DFT results

amorphous Ca40Al33Si27 oxide
functional: r2SCAN+rVV10
remark: a learned potential made the glass
Cahill minimum lattice thermal conductivity at room temperature: 1.1 W/m·K
high-temperature limit of the Cahill-Pohl minimum thermal conductivity: 1.3 W/m·K
v_L: 6.15 km/s
v_T: 3.23 km/s

glassy zinc tungsten indium oxide (W/(Zn+W+In) = 0.2, In/(Zn+W+In) = 0.06)
functional: r2SCAN+rVV10
remark: a learned potential made the glass
Cahill minimum lattice thermal conductivity at room temperature: 0.75 W/m·K
high-temperature limit of the Cahill-Pohl minimum thermal conductivity: 0.80 W/m·K
v_L: 4.01 km/s
v_T: 2.03 km/s

amorphous Si94Zr6 oxynitride with 93% N
functional: r2SCAN+rVV10
remark: a learned potential made the glass
Cahill minimum lattice thermal conductivity at room temperature: 1.6 W/m·K
high-temperature limit of the Cahill-Pohl minimum thermal conductivity: 2.3 W/m·K
v_L: 9.73 km/s
v_T: 5.58 km/s

glassy Ge-Se-Sb-Te (28 at.% Se, 17 at.% Sb and 10 at.% Te, balance Ge)
functional: r2SCAN+rVV10
remark: a learned potential made the glass; its conductivities tend to be high
Cahill minimum lattice thermal conductivity at room temperature: 0.36 W/m·K
high-temperature limit of the Cahill-Pohl minimum thermal conductivity: 0.37 W/m·K
v_L: 2.88 km/s
v_T: 1.62 km/s

glassy indium tungsten magnesium oxide (W/(In+W+Mg) = 0.16, Mg/(In+W+Mg) = 0.13)
functional: r2SCAN+rVV10
remark: a learned potential made the glass
Cahill minimum lattice thermal conductivity at room temperature: 0.85 W/m·K
high-temperature limit of the Cahill-Pohl minimum thermal conductivity: 0.93 W/m·K
v_L: 4.59 km/s
v_T: 2.34 km/s

glassy IZO (In:Zn = 88:12)
functional: r2SCAN+rVV10
remark: a learned potential made the glass
Cahill minimum lattice thermal conductivity at room temperature: 0.88 W/m·K
high-temperature limit of the Cahill-Pohl minimum thermal conductivity: 0.98 W/m·K
v_L: 4.97 km/s
v_T: 2.43 km/s

glassy silicon calcium oxide (Si₀.₈₉Ca₀.₁₁O₁.₈₉)
functional: r2SCAN+rVV10
remark: a learned potential made the glass
Cahill minimum lattice thermal conductivity at room temperature: 1.0 W/m·K
high-temperature limit of the Cahill-Pohl minimum thermal conductivity: 1.2 W/m·K
v_L: 5.60 km/s
v_T: 3.35 km/s

amorphous B59H27N14 at 2.428 g/cm³
functional: r2SCAN+rVV10
remark: a learned potential made the glass; the glass is under strong stress; the alloy has partly unmixed
Cahill minimum lattice thermal conductivity at room temperature: 2.0 W/m·K
high-temperature limit of the Cahill-Pohl minimum thermal conductivity: 4.7 W/m·K
v_L: 12.9 km/s
v_T: 7.41 km/s

glassy silicon aluminum phosphorus oxide (Al/(Si+Al+P) = 0.32, P/(Si+Al+P) = 0.19)
functional: r2SCAN+rVV10
remark: a learned potential made the glass
Cahill minimum lattice thermal conductivity at room temperature: 1.0 W/m·K
high-temperature limit of the Cahill-Pohl minimum thermal conductivity: 1.2 W/m·K
v_L: 5.77 km/s
v_T: 3.39 km/s

glassy AlLaON (43.2 at.% Al, 2.3 at.% La, 27.3 at.% O and 27.3 at.% N)
functional: r2SCAN+rVV10
remark: a learned potential made the glass
Cahill minimum lattice thermal conductivity at room temperature: 1.5 W/m·K
high-temperature limit of the Cahill-Pohl minimum thermal conductivity: 2.0 W/m·K
v_L: 8.52 km/s
v_T: 4.77 km/s

glassy ZrSrAlLaON (19.5 at.% Zr, 14.3 at.% Sr, 7.4 at.% Al, 2.2 at.% La, 35.2 at.% O and 21.6 at.% N)
functional: r2SCAN+rVV10
remark: a learned potential made the glass
Cahill minimum lattice thermal conductivity at room temperature: 0.86 W/m·K
high-temperature limit of the Cahill-Pohl minimum thermal conductivity: 0.96 W/m·K
v_L: 5.24 km/s
v_T: 2.72 km/s

amorphous Hf54Si24La11Ti11 oxide
functional: r2SCAN+rVV10
remark: a learned potential made the glass
Cahill minimum lattice thermal conductivity at room temperature: 0.88 W/m·K
high-temperature limit of the Cahill-Pohl minimum thermal conductivity: 0.97 W/m·K
v_L: 4.70 km/s
v_T: 2.50 km/s

glassy Se-Sb-Ge (27 at.% Sb and 5 at.% Ge, balance Se)
functional: r2SCAN+rVV10
remark: a learned potential made the glass; its conductivities tend to be high
Cahill minimum lattice thermal conductivity at room temperature: 0.27 W/m·K
high-temperature limit of the Cahill-Pohl minimum thermal conductivity: 0.27 W/m·K
v_L: 2.25 km/s
v_T: 1.23 km/s

glassy Se-Ge-Si-As (17 at.% Ge, 15 at.% Si and 8 at.% As, balance Se)
functional: r2SCAN+rVV10
remark: a learned potential made the glass; its conductivities tend to be high
Cahill minimum lattice thermal conductivity at room temperature: 0.29 W/m·K
high-temperature limit of the Cahill-Pohl minimum thermal conductivity: 0.29 W/m·K
v_L: 2.39 km/s
v_T: 1.32 km/s

amorphous Si50Al29B21 oxide
functional: r2SCAN+rVV10
remark: a learned potential made the glass
Cahill minimum lattice thermal conductivity at room temperature: 1.0 W/m·K
high-temperature limit of the Cahill-Pohl minimum thermal conductivity: 1.2 W/m·K
v_L: 5.56 km/s
v_T: 3.37 km/s

glassy Sb-Te-Ge (34 at.% Te and 30 at.% Ge, balance Sb)
functional: r2SCAN+rVV10
remark: a learned potential made the glass; its conductivities tend to be high
Cahill minimum lattice thermal conductivity at room temperature: 0.30 W/m·K
high-temperature limit of the Cahill-Pohl minimum thermal conductivity: 0.30 W/m·K
v_L: 2.55 km/s
v_T: 1.42 km/s

glassy lanthanum silicon oxide (Si/(La+Si) = 0.39)
functional: r2SCAN+rVV10
remark: a learned potential made the glass
Cahill minimum lattice thermal conductivity at room temperature: 0.81 W/m·K
high-temperature limit of the Cahill-Pohl minimum thermal conductivity: 0.89 W/m·K
v_L: 4.75 km/s
v_T: 2.44 km/s

glassy Si-C-O (22 at.% C and 10 at.% O, balance Si, density 2.239 g/cm³)
functional: r2SCAN+rVV10
remark: a learned potential made the glass
Cahill minimum lattice thermal conductivity at room temperature: 1.2 W/m·K
high-temperature limit of the Cahill-Pohl minimum thermal conductivity: 1.4 W/m·K
v_L: 7.63 km/s
v_T: 4.83 km/s

glassy tin indium silicon oxide (Sn₀.₈In₀.₁₂Si₀.₀₈O₁.₉₄)
functional: r2SCAN+rVV10
remark: a learned potential made the glass
Cahill minimum lattice thermal conductivity at room temperature: 0.95 W/m·K
high-temperature limit of the Cahill-Pohl minimum thermal conductivity: 1.1 W/m·K
v_L: 5.21 km/s
v_T: 2.65 km/s

glassy ZrO₂
functional: r2SCAN+rVV10
remark: a learned potential made the glass
Cahill minimum lattice thermal conductivity at room temperature: 1.1 W/m·K
high-temperature limit of the Cahill-Pohl minimum thermal conductivity: 1.3 W/m·K
v_L: 5.99 km/s
v_T: 3.07 km/s

glassy tantalum titanium bismuth tellurium oxide (Ti/(Ta+Ti+Bi+Te) = 0.31, Te/(Ta+Ti+Bi+Te) = 0.21, Bi/(Ta+Ti+Bi+Te) = 0.17)
functional: r2SCAN+rVV10
remark: a learned potential made the glass
Cahill minimum lattice thermal conductivity at room temperature: 0.74 W/m·K
high-temperature limit of the Cahill-Pohl minimum thermal conductivity: 0.79 W/m·K
v_L: 3.87 km/s
v_T: 2.17 km/s

glassy tin germanium zinc oxide (Ge/(Sn+Ge+Zn) = 0.27, Zn/(Sn+Ge+Zn) = 0.1)
functional: r2SCAN+rVV10
remark: a learned potential made the glass
Cahill minimum lattice thermal conductivity at room temperature: 0.94 W/m·K
high-temperature limit of the Cahill-Pohl minimum thermal conductivity: 1.0 W/m·K
v_L: 4.96 km/s
v_T: 2.61 km/s

glassy Si₀.₃₅₅C₀.₆₄₅:H (38 at.% H, density 1.772 g/cm³)
functional: r2SCAN+rVV10
remark: a learned potential made the glass
Cahill minimum lattice thermal conductivity at room temperature: 1.5 W/m·K
high-temperature limit of the Cahill-Pohl minimum thermal conductivity: 1.9 W/m·K
v_L: 7.51 km/s
v_T: 4.61 km/s

glassy tantalum zinc titanium germanium oxide (Zn/(Ta+Zn+Ti+Ge) = 0.19, Ti/(Ta+Zn+Ti+Ge) = 0.17, Ge/(Ta+Zn+Ti+Ge) = 0.12)
functional: r2SCAN+rVV10
remark: a learned potential made the glass
Cahill minimum lattice thermal conductivity at room temperature: 0.87 W/m·K
high-temperature limit of the Cahill-Pohl minimum thermal conductivity: 0.95 W/m·K
v_L: 4.49 km/s
v_T: 2.45 km/s